First-principles data

Sc4As3Se (space group Cmmm) by PBEsol → Debye temperature ΘD from the average sound velocity 420.7 K
LaAuO (space group P4/nmm) by HISS → lowest Γ-point phonon frequency excluding acoustic modes (imaginary reported as negative) 46.75 cm^-1
ZrRhCo4 (space group F-43m) by OFR2 → electronic DOS in a window of about ±0.2 eV centered on the Fermi energy 1.154 states/eV per atom, spin polarisation of the electronic states near the Fermi level -66.46 %, maximum spin magnetic moment on a single atom 1.608 μB
SbNbO4 (space group Cmc21) by r2SCAN → calculated minimum direct band gap 2.683 eV [lab value: SbNbO4 (Pna21): band gap 3.1 eV (powder)]
SnPbGe3Si3 (space group Pm), -2% biaxial strain in the (001) plane by r2SCAN → electronic DOS in a window of about ±0.2 eV centered on the Fermi energy 0.062 states/eV per atom, strain energy Es 9.183 meV/atom, mean in-plane stress σ∥ (positive = tensile) -2.906 GPa
BeMg3Se2Te2 (space group Pmm2) by r2SCAN → lowest Γ-point phonon frequency excluding acoustic modes (imaginary reported as negative) 43.57 cm^-1, average high-frequency dielectric constant 5.053, isotropically averaged refractive index n(λ → ∞) 2.248
Na3TaSe2S2 (space group Fmm2) by HSE06 → bulk modulus B 22 GPa
SbSeBr (space group Cmc21) by BEEF-vdW → cell volume per atom 33.4 Å³/atom
AgGeNO (space group Pmc2_1) by r2SCAN → harmonic mean of the directional hole effective masses 0.897 m_0, maximum phonon frequency at Γ (simulation cell) 899.5 cm^-1
TiIr2Cu (space group I4/mmm) by r2SCAN → electron-phonon resistivity at 300 K 23.8 μΩ·cm
MgB2GeN4 (space group I-42m) by PBEsol+D3(BJ)-ATM → cell volume per atom 8.3 Å³/atom
Ti2RhPtGa2 (space group P-6m2) by r2SCAN → a-axis lattice constant 4.388 Å, lattice constant c 5.336 Å, ρ 9.949 g/cm³, ⟨dNN⟩ 2.555 Å
Ag2HgGeSe3Te (space group Cm), at 4 GPa by HSE12 → calculated minimum direct band gap 0.880 eV
PdPtNi2GeSi (space group P4mm) by r2SCAN → lowest Γ-point phonon frequency excluding acoustic modes (imaginary reported as negative) 92.39 cm^-1
CuAl2AsS2 (space group I-4m2) by LDA (remark: without LO-TO splitting) → ω_max(Γ) 458 cm^-1
Nb3Mo5 (space group Amm2) by PBEsol (remark: without LO-TO splitting) → ω_max(Γ) 265 cm^-1
Li3VS2Se2 (space group Cmm2) by r2SCAN+D3(BJ)-ATM → formation energy per atom -1.19 eV per atom
ZnTaVO6 (space group P1) by PBEsol → ρ 5.100 g/cm³, ⟨dNN⟩ 1.793 Å, a-axis lattice constant 3.738 Å, lattice parameter b 5.317 Å, lattice constant c 6.834 Å, average distance from V to its 2 nearest neighbors 1.645 Å
BaZnAl3 (space group I4mm) by MACE-MPA-0 (machine-learned potential) → elastic tensor component C44 43.50 GPa, Poisson's ratio νH in the Hill approximation 0.239, speed of sound (longitudinal, polycrystalline) 4.882 km/s, S-wave velocity of the polycrystalline material 2.860 km/s, Debye temperature ΘD from the average sound velocity 331.9 K
SiCl3 (space group R-3) by LDA → formation energy per atom -1.30 eV per atom
FrCsPb2F6 (space group Fm-3m) by WC (remark: doubtful: it includes the strain energy of another functional's geometry) → mixing energy relative to FrPbF3 and CsPbF3 in the Pm-3m structure 0.092 meV/atom
Rb2CP2 (space group C2/m) by r2SCAN (remark: doubtful) → harmonic mean of the directional hole effective masses 1.758 m_0
ordered Mg0.25Hg0.75S0.5Te0.5 (space group Pm), (001) plane strained biaxially by +0.8% by PBEsol → cell volume per atom 29.3 Å³/atom
LiGaSe2 (space group P3m1) by HSE06 → me* 0.15 m_0
ordered CsSr0.5Ca0.5Cl3 (space group Fm-3m) by r2SCAN (remark: without LO-TO splitting) → ω_max(Γ) 271 cm^-1
Rb2MoH4Br2 (space group I4/mmm) by r2SCAN → calculated bandgap energy 0.00 eV
FeSi-type PtAl by TPSS → cell volume per atom 14.6 Å³/atom
CsSrInI6 (space group P312) by HSE06 → calculated minimum direct band gap 2.860 eV
CaCu2Al (space group R-3m) by HSE12 → electronic DOS in a window of about ±0.2 eV centered on the Fermi energy 0.325 states/eV per atom, ⟨vF⟩ 9.529 10⁵ m/s
Rb2LiTlI4 (space group P2/m) by HSE06 → cell volume per atom 43.7 Å³/atom
ScNi4Ag (space group F-43m) by PBEsol+DMFT → largest lasting magnetic moment of any d shell in the paramagnetic regime 0.149 μB, maximum instantaneous local moment of a d shell 1.008 μB, quasiparticle mass enhancement 1.609
HfTe3 (space group P2_1/m) by r2SCAN+D3(BJ) → formation energy per atom -0.73 eV per atom